Simulation summary

According to HSE06 at r2SCAN's lattice, substitutional La on the Ca site adjacent to substitutional O on the F site in cubic calcium fluoride (charge state 0, C_3v symmetry) has a bond length r(O–La) in the defect centre of 2.171 Å.